DFT results

At the r²SCAN level, the (211) face of PbPt6O8 (space group Pm-3) shows a work function φ of 5.17 eV.

At the anisotropic Eliashberg theory in r²SCAN level, ScWC2 (space group R-3m) shows an anisotropic Eliashberg T_c (r2SCAN) of 17.3 K.

At the r²SCAN level, the (12-32) face of Mg3V2O8 (space group R-3m) (remark: perhaps lowered by a distortion) shows a surface energy γ of 1.19 J m-2.

At the HSE06 level, P2S3 (space group P21/c) shows a theoretical lowest direct bandgap of 3.20 eV.

According to r²SCAN, the (102) face of ordered CaGe0.25Si0.75N2 (space group P-4) has a surface energy γ of 1.80 J m-2.

At the r²SCAN level, RbTlAl2O4 (space group Pbca) shows a volumetric mass density of 5.47 g cm⁻³, an energy relative to the most stable decomposition products of 2 meV atom⁻¹ and a cohesive energy of the solid of 5.23 eV/atom.

According to r²SCAN+rVV10, RaTiSe3 (space group P21) (spin-paired calculation) has a volumetric mass density of 6.34 g cm⁻³, a cohesive energy of the solid of 4.71 eV/atom and a N(E_F) of 0.031 per eV per atom.

At the r²SCAN+rVV10 level, Ba2Pr7P6 (space group R-3m) (remark: 4f moments left out) shows a max. atomic moment of 0.22 μB, a saturation magnetic polarisation J_s of 0.00 T, a magnitude of the spin polarization at the Fermi level of 0.00 % and a min(E_non-FM) − E_FM of -11 meV per magnetic atom.